| Crystal | Space group | System | Method | Remark | Substitution energy E_sub [eV] |
|---|---|---|---|---|---|
| MoVS₄ | P6̄m2 | Mo-site Bi, 1-in-4 replacement | PBE+D3(BJ) | - | 6.25 |
| CoCuAl2 | Cmmm | Au substituting for Cu (next to 6 Al and 4 Co), 1 in 9 | AM05 | doubtful: it includes the strain energy of another functional's geometry | 0.15 |
| 6R-calcium disilicide | - | Si-site As (site 1 of 2), 1-in-16 replacement | PBEsol | doubtful | 0.24 |
| Ag₂GaAlSe₄ | I4̄ | Ga-site Hg, 1-in-4 replacement | PBEsol | - | 1.67 |
| ZrPtS2Se2 | P3m1 | Br substituting for S (next to 3 Zr), 1 in 8 | rev-vdW-DF2 | - | 0.16 |
| Ca₂BiNbO₆ | Amm2 | Nb-site Ta, 1-in-4 replacement | r2SCAN | doubtful | -0.47 |
| KZn2BO3Cl2 | R32 | Se substituting for Cl, 1 in 8 | MACE-MPA-0 (machine-learned potential) | - | 2.90 |
| L12 Ni3Mn | Pm-3m | Ga substituting for Mn, 1 in 8 | MACE-MPA-0 (machine-learned potential) | - | -0.63 |
| PbZnS₂ | R3̄m | Pb-site In, ε_biaxial = -4.5%, strain plane (0001) in the ordered-cell basis, doping level 1/8 | rev-vdW-DF2 | - | 0.16 |
| In₂AlAs₂Sb | P3m1 | Sb-site Si, ε_biaxial = -1.6%, strain plane (0001) in the ordered-cell basis, doping level 1/4 | PBEsol | doubtful | 0.45 |
| Sr₂TiSnO₆ | I4/m | Sn-site Sb, 1-in-4 replacement | RPBE | doubtful: it includes the strain energy of another functional's geometry | 1.70 |
| Ge₂Si | P3m1 | Si-site As (site 1 of 2), in-plane biaxial strain of +4.5%, (0001) orientation (pseudocubic {111}), 1-in-8 substitution | rSCAN | doubtful: it includes the strain energy of another functional's geometry | 0.11 |
| indium nitride | F4̄3m | In-site Pb, 1-in-16 replacement | PET-MAD-S 1.6 (machine-learned potential) | - | 1.43 |
| SnPtS₃Se | Pm | Sn-site Ga, 1-in-4 replacement | LDA | doubtful: it includes the strain energy of another functional's geometry | 0.04 |
| Cd₂SeTe | P3m1 | Te-site As, 1-in-9 replacement | MACE-MPA-0 (machine-learned potential) | - | 0.89 |
| PdPb₂ | I4/mcm | Pd-site Ni, 1-in-8 replacement | PBE | - | 0.97 |